- Be$_3$Y [No. 166]: r²SCAN ΔH$_f$ 0.00 eV per atom
- InBrF$_2$ [No. 20]: r²SCAN ΔH$_f$ -2.17 eV per atom
- LaLi$_3$N$_2$ [No. 164]: r²SCAN ΔH$_f$ -0.76 eV per atom
- ZnSrSbF [No. 129]: r²SCAN ΔH$_f$ -1.98 eV per atom
- Sn$_4$CdIr$_3$ [No. 31]: LDA ΔH$_f$ -0.15 eV per atom
- Zn$_3$Mn$_3$B [No. 227]: r²SCAN ΔH$_f$ -0.12 eV per atom
- LiMg4Cd2AlTe8 [I-4m2]: r2SCAN+rVV10 ΔH$_f$ -0.82 eV per atom
- GaLa$_4$Te$_3$ [No. 65]: r2SCAN+rVV10 ΔH$_f$ -1.56 eV per atom